* Au1 Fe1 S4 Sr2 (P4_2/mmc): r²SCAN net spin moment 0.00 Bohr magnetons per atom
* Al3 S6 Y1 (Cc): r²SCAN+rVV10 net spin moment 0.00 Bohr magnetons per atom
* YMn2Co (Cmcm): r²SCAN net spin moment 0.00 Bohr magnetons per atom
* Mg6ZnFe17O31N (P1): r²SCAN net spin moment 0.09 Bohr magnetons per atom
* La2 Mg2 Te5 (R-3m): r²SCAN+rVV10 net spin moment 0.00 Bohr magnetons per atom
* Bi2 Mo1 O6 (Cmce): r²SCAN net spin moment 0.00 Bohr magnetons per atom
* Cu1 Ge4 Ni3 (Pm): r²SCAN+rVV10 net spin moment 0.00 Bohr magnetons per atom
* Bi1 F2 O3 Ru1 (C2/c): r²SCAN net spin moment 0.00 Bohr magnetons per atom
* Mn7 P1 Rh8 (Pm-3m): r²SCAN+rVV10 net spin moment 1.93 Bohr magnetons per atom
* Au2CSe (P-1): r²SCAN+rVV10 net spin moment 0.00 Bohr magnetons per atom
* F8 Te1 Ti1 (I-4): r²SCAN+rVV10 net spin moment 0.00 Bohr magnetons per atom
* C1 Ni2 (R-3m): r²SCAN net spin moment 0.47 Bohr magnetons per atom